Simulation summary

At the r²SCAN level, Nd3MgAlS7 (space group P63) (remark: 4f moments left out) shows a net magnetic moment μ of 0.00 μ_B/atom.